Simulation summary

According to r2SCAN+rVV10, At2Sn (P6_3mc) has a volume of 43 Å³/atom.
At the r2SCAN+U level, BaCaF6Ni (P-31c) shows a mean electron mass of 33.00 m_e.
According to r2SCAN, Am2O2Se (P-3m1) has a resistivity times mean free path along worst axis of 46.6 ×10⁻¹⁶ Ω m² and a spin polarisation of current of 100 %.
At the r2SCAN level, P4Pd6Y (P-6m2) shows a mean Bader charge (Y) of 1.81 e, a mean Bader charge (Pd) of -0.09 e and a mean Bader charge (P) of -0.32 e.